## Pm-3n W (111) grown on Pmn2₁ Cu₃AsS₄ (010)
r2SCAN+rVV10 results
remark: this method failed a lab check: work of separation
ideal work of separation (W_sep): 3.93 J/m^2

## P6₃/mmc Ti (0001) grown on P-4m2 CdZnTe₂ (100) [zincblende (110)]
r2SCAN+rVV10 results
remark: this method failed a lab check: work of separation
ideal work of separation (W_sep): 2.23 J/m^2

## P6₃/mmc Re (0001) grown on Fm-3m Na₂Te (111)
r2SCAN+rVV10 results
remark: this method failed a lab check: work of separation
ideal work of separation (W_sep): 0.830 J/m^2

## In₀.₀₆₂₅Al₀.₁₂₅Ga₀.₈₁₂₅As₀.₇₅P₀.₂₅/In₀.₅₆₂₅Ga₀.₄₃₇₅As₀.₈₁₂₅P₀.₁₈₇₅ grown on GaAs(001)
HSE06 + SOC results
conduction-band offset (In₀.₅₆₂₅Ga₀.₄₃₇₅As₀.₈₁₂₅P₀.₁₈₇₅ minus In₀.₀₆₂₅Al₀.₁₂₅Ga₀.₈₁₂₅As₀.₇₅P₀.₂₅): -0.467 eV
valence-band offset (In₀.₀₆₂₅Al₀.₁₂₅Ga₀.₈₁₂₅As₀.₇₅P₀.₂₅ minus In₀.₅₆₂₅Ga₀.₄₃₇₅As₀.₈₁₂₅P₀.₁₈₇₅): -0.248 eV
computed energy gap of In₀.₀₆₂₅Al₀.₁₂₅Ga₀.₈₁₂₅As₀.₇₅P₀.₂₅: 1.60 eV
computed energy gap of In₀.₅₆₂₅Ga₀.₄₃₇₅As₀.₈₁₂₅P₀.₁₈₇₅: 0.889 eV

## Fm-3m Al(111) on Fd-3m Lu2Sn2O7(110)
r2SCAN+rVV10 results
remark: this method failed a lab check: work of separation
ideal work of separation (W_sep): 1.26 J/m^2

## P42/mnm RuO2(101) on R-3m LiRhO2(0001)
r2SCAN+rVV10 with HSE06 band edges results
remark: this method failed a lab check: a barrier's change between two metals on one substrate
E_c − E_F at the interface: 2.26 eV
E_F − E_v at the interface: 1.12 eV

## P6₃/mmc Ta₂GaC (0001) grown on R-3m CaCN₂ (01-12)
r2SCAN+rVV10 results
shortest interfacial contact distance: 2.18 Å
interface dipole: 2.65 eV

## P-3m1 Zr₅Te₆ (10-11) grown on F-43m CdS (110)
r2SCAN+rVV10 results
remark: this method failed a lab check: work of separation
ideal work of separation (W_sep): 0.838 J/m^2

## Pnma LaYO₃ (001) grown on Fd-3m C (110)
r2SCAN+rVV10 results
shortest interfacial contact distance: 1.42 Å

## SiO₂ (0001) (quartz structure)/Ir (111) interface
r2SCAN+rVV10 results
interfacial separation: 3.31 Å

## BaSnS₃ in P2₁/c
hybrid DFT (HSE06) results
computed minimum direct energy gap: 3.19 eV
computed band gap with SOC: 3.13 eV

## P6₃/mmc Ti₂AlC (0001)/P-3m1 MgBr₂ (0001) contact
r2SCAN+rVV10 with HSE06 band edges results
remark: this method failed a lab check: a barrier's change between two metals on one substrate
E_c − E_F at the interface: 1.46 eV
E_F − E_v at the interface: 4.00 eV

## R-3m NaInSe2(10-14) on Fm-3m ThO2(110)
r2SCAN+rVV10 results
ideal work of separation (W_sep): 0.946 J/m^2
shortest interfacial contact distance: 2.28 Å
interface dipole: 1.83 eV

## P-3m1 Ta2C(0001) on R-3 MgTiO3(01-12)
r2SCAN+rVV10 results
remark: this method failed a lab check: work of separation
ideal work of separation (W_sep): 2.39 J/m^2

## I-42m Cu2CdSiTe4(001) on Pm-3m BaZrO3(100)
r2SCAN+rVV10 with HSE06 band edges results
valence-band offset (Cu₂CdSiTe₄ minus BaZrO₃): 1.98 eV
conduction-band offset (Cu₂CdSiTe₄ minus BaZrO₃): -1.56 eV

## R-3m Ba₂NF (10-14)/I4₁/a BaWO₄ (001) heterojunction
r2SCAN+rVV10 with HSE06 band edges results
valence-band offset (Ba₂NF minus BaWO₄): 4.24 eV
conduction-band offset (Ba₂NF minus BaWO₄): -0.137 eV